Calculated properties

Q: What does r²SCAN give for Mn<sub>2</sub>CrSr<sub>2</sub>As<sub>2</sub>O<sub>2</sub> (#139)?
A: The net moment is 0.00 μB/atom.

Task: estimate the r²SCAN result for Ag<sub>2</sub>LiF<sub>6</sub> (#150).
Answer: net moment 0.00 μB/atom

Q: What does r²SCAN+rVV10 give for CoLa<sub>2</sub>Sb<sub>3</sub> (#129)?
A: The net moment is 0.00 μB/atom.

Q: What does r²SCAN+U give for Ba2Fe6O11 (P321)?
A: The net moment is 0.00 μB/atom.

Q: What does r²SCAN give for Al4Ge3 (C2221)?
A: The net moment is 0.00 μB/atom.

Task: estimate the r²SCAN result for HfMnZn2 (R-3m).
Answer: net moment 0.57 μB/atom

Q: What does r²SCAN give for MoSiO<sub>5</sub> (#85)?
A: The net moment is 0.00 μB/atom.

Task: estimate the r²SCAN result for CaZnOTe (P63mc).
Answer: net moment 0.00 μB/atom

Q: What does r²SCAN+rVV10 give for Al2HfSe5 (C2/m)?
A: The net moment is 0.00 μB/atom.

Q: What does r²SCAN give for WSc<sub>2</sub> (#227) (remark: the magnetic order is undecided)?
A: The net moment is 0.00 μB/atom.

Q: What does r²SCAN give for Cu<sub>3</sub>BiO<sub>6</sub> (#65)?
A: The net moment is 0.40 μB/atom.

Q: What does GGA-PBEsol give for Mn<sub>4</sub>TaTi (#186)?
A: The net moment is 0.00 μB/atom.